Computed values

We ran GGA-PBEsol on Sc₂InC MAX phase and found that its D_calc is 4.98 g/cm³ and its D(E_F) is 0.47 per eV per atom.

We ran r²SCAN on Heusler ScPd₂In in Fm-3m and found that its average volume per atom is 17.4 Å³ per atom.

When potassium hexabromoselenate(IV) (K₂SeBr₆) in Fm-3m is calculated with r²SCAN, the calculated Kane energy at the minimum direct band gap is 2.22 eV.

We ran r²SCAN on RhPb₄ in I422 and found that its total magnetic moment per atom is 0.00 μB per atom.

When Ag4SiO4 in P42/n is calculated with G0W0@r2SCAN (with r2SCAN's spin-orbit coupling added), the calculated G0W0+SOC direct band gap is 2.56 eV and the calculated G0W0+SOC direct–fundamental gap difference is 0.55 eV.

We ran r2SCAN, from the Fermi surface on BaAg₂CuTe₃ in P4/nmm and found that its average unscreened plasma frequency is 3.60 eV.

When YTeI in Pmmn is calculated with DD-r2SCANH with spin-orbit coupling, the calculated band gap is 2.29 eV.

We ran HSE on Pb₂SnIF₅ in Cm and found that its calculated E_g^dir is 3.51 eV.

When LiCuS₄ in P2₁/c is calculated with r2SCAN, for the best-conducting or the mean polarisation, the lowest plasmon resonance energy (max-conductivity or avg. polarization) is 2.04 eV.

When ZnInGaSe4 in I-4 is calculated with r²SCAN, the E_compound − E_competing phases is 4 meV per atom.

We ran r2SCAN+rVV10 on CsNaSn₂O₃ in R32 and found that its effective mass of electrons is 0.53 m0.

We ran linear response in PBEsol on YScB₄ in P6/mmm and found that its electron-phonon coupling strength is 0.35.

When Cs5(N3)Cl4 in P4/mmm is calculated with HSE, the calculated band gap is 5.33 eV.

When NiAlSi in Pnma is calculated with r2SCAN, from the optical spectrum, the conduction-electron plasma energy is 5.36 eV.

We ran r2SCAN+rVV10, averaged at 300 K on Cs2PdCl6 in Fm-3m and found that its direction-averaged hole mass is 2.60 m0.

When SrAlGeH in P3m1 (temperature: 300, bands: hse06, carriers: holes, doping: 19) is calculated with phonons at Γ and the response to a field (r2SCAN), the total (electronic + ionic) dielectric constant passed to AMSET is 17.6 and the effective polar-optical-phonon (POP) energy is 30 meV.